Crystal	Space group	System	Functional	Quadrupole coupling eQVzz/h of ⁶⁹Ga [MHz]	Net spin on the atom (in its Voronoi cell) [electrons]
β-Ga2O3	C2/m	vacancy of Ga next to interstitial H, charge -1, spin 1/2, on the Ga site with 4 O at a mean 1.84 Å, about Cs symmetry, nucleus: Ga with 4 O at 1.82 to 1.86 Å, 4.27 Å from the atom with the most spin	DD-PBE0 on HSE06 geometries	15.8	0.000
wurtzite GaN	P63mc	P on N's site next to a vacancy of N, charge 0, spin 1/2, about Cs symmetry, nucleus: Ga with 4 N at 1.94 to 1.95 Å, 3.2 Å from the atom with the most spin, mean of 2 alike	DD-PBE0 on HSE06 geometries	-2.57	0.006
monoclinic InGaZnO4	P2/m, No. 10	substitutional osmium impurity at the gallium site (Os(Ga)), Ga and Zn ordered in rows, charge +3, spin 1, about Cs symmetry, nucleus: Ga with 4 O at 1.83 to 1.93 Å, 3.28 Å from the atom with the most spin	PBEsol on HSE06 geometries	17.2	0.008